First-principles data

[BEEF-vdW] VMo4GeSi2 (C2/c): electronic density of states near the Fermi level (within about 0.4 eV) = 0.605 states/eV per atom
[rev-vdW-DF2] HfNiP (Pnma), (010) surface, 7.3 Å film: electronic density of states near the Fermi level (within about 0.2 eV) = 0.836 states/eV per atom
[r2SCAN+D4] F5 Rb2 Sb1 (#63), (001) face, 16.9 Å thick: ionization energy = 6.39 eV
[SG4] Ti2CrSi2 (P4/mbm): mean atomic volume = 13.8 A^3/atom
[DFT-HSE06] Cd1 O1 (#87), neutral vacancy on the oxygen sublattice, in the cadmium-rich limit, using a cell of 24 atoms (remark: doubtful: it includes the strain energy of another functional's geometry): defect formation enthalpy ΔHf = 0.61 eV
[DFT-r2SCAN] Zr2TiVS8 (P-3m1): maximum atom-resolved spin moment = 1.331 μB
[GAM] Ac1 O3 Sc1 (#167), neutral vacancy on the actinium sublattice, supercell size: 40 atoms, reference: pure elements (remark: doubtful: it includes the strain energy of another functional's geometry): defect formation enthalpy ΔHf = 10.57 eV
[vdW-DF-cx] Ir3 Ni1 (#123), (110) face, 3.8 Å thick: electronic density of states near the Fermi level (within about 0.2 eV) = 1.891 states/eV per atom
[DFT-r2SCAN] Al1 Nb1 O4 (#13), neutral niobium-on-aluminum antisite, cell size N_atoms = 48: calculated largest spacing between adjacent energy levels near the Fermi level = 3.160 eV, calculated E_LUMO − E_HOMO = 0.425 eV
[DFT-HSE06] In2 La6 N1, (111) film, around 12 Å in thickness, indices relative to the ordered structure's axes: calculated energy band gap = 0.00 eV
[DFT-PBEsol] Al3 Hf1 Ir4 (#123), neutral aluminum-on-hafnium antisite, cell size N_atoms = 32: electronic density of states near the Fermi level (within about 0.4 eV) = 0.264 states/eV per atom
[DFT-HSE06] Na3 Nb1 S2 Se2 (#42): calculated largest spacing between adjacent energy levels near the Fermi level = 2.329 eV, calculated E_LUMO − E_HOMO = 2.329 eV
[DFT-PBEsol] As1 Ba2 F2 P1 Ru2 (#74): formation energy per atom = -1.95 eV/atom
[DFT-r2SCAN] Ge2 Si6 Ta1 Ti3 (#21), neutral vacancy on the titanium sublattice (next to 4 Ge and 6 Si), cell size N_atoms = 48: electronic density of states near the Fermi level (within about 0.4 eV) = 0.288 states/eV per atom
[DFT-r2SCAN] Cd2 Mg1 S1 Te2 (#44): mean atomic volume = 30.8 A^3/atom
[DFT-PBEsol] Ba2Nb2O7 (P21), Na substituting for Ba (12-fold site), 1 in 8 (remark: doubtful: it relaxed to a cell whose proportions differ from the given one's by over 8%): total spin magnetic moment of the cell = 0.332 μB, maximum atom-resolved spin moment = 0.041 μB